| formula | functional | remark | result |
|---|---|---|---|
| film of hexagonal Mg (0001) on hexagonal Pd2Si (11-21) | r2SCAN+rVV10 | - | ideal work of separation 2.32 J/m2; d_min (film–substrate) 2.51 Å; contact potential difference -1.21 eV |
| Fm-3m Co2FeAl(110) on F-43m BeS(110) | r2SCAN+rVV10 | this method failed a lab check: work of separation | ideal work of separation 1.30 J/m2 |
| film of rock-salt TbAs (100) on cubic NaCl (100) | r2SCAN+rVV10 | this method failed a lab check: work of separation | ideal work of separation 0.282 J/m2 |
| film of tetragonal Ti5Si4 (001) on hexagonal Tm (10-11) | r2SCAN+rVV10 | - | ideal work of separation 3.09 J/m2; d_min (film–substrate) 2.75 Å; contact potential difference 1.09 eV |